Computed values

hydroxylated α-cristobalite SiO$_2$(101) (single silanols, 4.9 OH/nm²), band of the C-H stretch of CH3 bonded to N (the lower in wavenumber of 2 such; 4 modes per cell) at the reacting site after the step O-SiMe3* + Sn(NMe2)4 → O-Sn(NMe2)3* + SiMe3(NMe2) (earlier: SiMe3(NMe2) binds at O-H and loses NMe2 as HNMe2), 1.6 nm² supercell
functional: rev-vdW-DF2
remark: not checked against measurements; the product may have lower forms
infrared intensity (per cell, field normal to the surface): 110 km/mol